Computed values

[r²SCAN shifted to the HSE06 gap] BaY2TiN4 [No. 63]: zero-frequency electronic refractive index = 2.58, electronic part of the relative permittivity (εel) = 6.64, real part of the complex refractive index at 589 nm = 2.80, birefringence in the long-wavelength limit = 0.083, birefringence value (Δn) at λ = 589 nm = 0.093, lowest photon energy with direct absorption coefficient α_dir ≥ 1 μm⁻¹ = 2.58 eV
[DFT-r2SCAN] Rh4ZnAl3 [No. 139]: electronic DOS at the Fermi energy = 0.18 per eV per atom
[r²SCAN+rVV10] TlNbH2Cl8 [P-1]: mean atomic volume = 23.8 Å³ per atom
[DFT-HSE06] SrLa2Sc2O7 [No. 139]: calculated VBM–CBM gap = 4.94 eV
[DFT-r2SCAN] HfSnSb [No. 129]: interband ε2 at 3 eV = 20, interband ε2 at 5 eV = 13
[r²SCAN+rVV10] C20H30N2O6P2 [No. 2]: modulus of rigidity (G) = 5.5 GPa, modulus of elasticity = 14.5 GPa, Poisson ratio = 0.32, density ρ = 1.40 g/cm3, bulk modulus under hydrostatic loading = 11.7 GPa, universal anisotropy index (5G_V/GR + KV/KR − 6) = 4.5
[r²SCAN+rVV10] Rb2K2ZnP2 [No. 166]: mean atomic volume = 35.6 Å³ per atom
[DFT-r2SCAN] La3Y13O24 [No. 5]: electron band mass = 0.67 m0